[ωB97X-D3(BJ)] the gas-phase reaction Si(CH3)2(N(CH3)2)2 + cyclo[OSiH2OSiH2] → Si(CH3)2(N(CH3)2)(OSiH2OSiH2N(CH3)2), second reactant: a molecular model of a siloxane ring of two Si; surface modeled: silica: Hirshfeld charge on the less positive Si at the reaction site in the product = 0.41 e, Hirshfeld charge on the more positive Si at the reaction site in the product = 0.47 e
[transition-state theory on r2SCAN+rVV10] amorphous SiO2 film surface with an areal OH density of 4.1/nm², reaction O-H* + Ru(EtCp)2 → O-Ru(EtCp)* + EtCpH (Ru(EtCp)2 = bis(ethylcyclopentadienyl)ruthenium) at a full inhibitor layer of (3-aminopropyl)triethoxysilane (bound by APTES + H* → SiC7H18NO2* + C2H6O; 1.4 per nm²), 1.45 nm² surface unit cell, gas-phase pressure of 10 Pa (remark: not checked against measurements; one patch of a glass that a learned potential made; the separated products may be too high; the slab has a lower form; with estimated vibrations): Arrhenius activation energy for desorption of the gaseous product at 250 °C = 0.57 eV, log10 of the prefactor of desorption of the gaseous product in s⁻¹ at 250 °C = 17.7, base-10 logarithm of the product desorption rate constant in s⁻¹ at 250 °C = 12.2
[r2SCAN with semicore states] amorphous InGaZnO4 of low density (4.75 g/cm³), O atom (bonded to 2 In and 1 Ga at 1.83 to 2.14 Å), defect-free, quenched sample 2 (remark: such values missed their lab check; a learned potential made the glass): ¹⁷O C_Q = 4.90 MHz
[DFT-r2SCAN] non-crystalline In–Ga–Zn oxide with [In]:[Ga]:[Zn] = 1:1:2, Zn atom (neighbours O at 1.88, 1.91 and 1.97 Å; nearest metal Ga at 2.88 Å; 2.0 Å from the defect) at an O vacancy (charge +1; the missing O was bonded to 1 Ga and 3 Zn; nearest metals Ga at 1.6 Å, Zn at 2.0 Å, Zn at 2.1 Å, Zn at 2.3 Å and Zn at 3.3 Å) (remark: a learned potential made the glass; this form is never the stable one in HSE06): s contribution to the local spin moment in the PAW sphere = 0.005 electrons, p component of the local spin magnetization in the PAW sphere = 0.017 electrons, atomic d spin population ρd within the PAW radius = 0.019 electrons
[r2SCAN+rVV10] MoOCl4 adsorbed on Ru(0001), with a full layer of H in fcc hollows, coverage 0.99 per nm², intact: E_def,surf = 0.02 eV, adsorbate distortion energy = 0.07 eV, interaction energy of the deformed adsorbate and surface = -1.11 eV, non-local van der Waals contribution to the adsorption energy = -0.56 eV, ΔE_ZPE on adsorption = 0.00 eV, largest harmonic wavenumber of the adsorbed species = 1061 cm-1
[binary-encounter-Bethe (BEB) theory on Hartree-Fock orbitals with an ωB97M-V threshold] gaseous Si(OEt)3, name: triethoxosilicon (remark: not checked against measurements): electron-impact total ionization cross section (TICS) at 50 eV = 20.6 Å², electron-impact total ionization cross section (TICS) at 70 eV = 22.5 Å², electron-impact total ionization cross section (TICS) at 100 eV = 22.4 Å², electron-impact total ionization cross section (TICS) at 200 eV = 18.3 Å², electron-impact total ionization cross section (TICS) at 500 eV = 10.9 Å², electron-impact total ionization cross section (TICS) at 1000 eV = 6.67 Å²
[r2SCAN-D4/SMD//B3LYP-D4 with no outer waters] aqueous conversion of [Cr(OH)(H2O)4]⁺ (square pyramidal, quintet) to [Cr(OH)(H2O)3]⁺ (square planar, quintet), atom balance closed with H2O(liq) (remark: not checked against measurements): standard free energy change ΔG° at 25 °C = 4.8 kJ/mol
[ωB97M-V//ωB97X-D3(BJ)] the gas-phase dissociative electron attachment e⁻ + HfOF → HfF + O⁻ (remark: not checked against measurements): Eth (thermochemical, 0 K) = 5.58 eV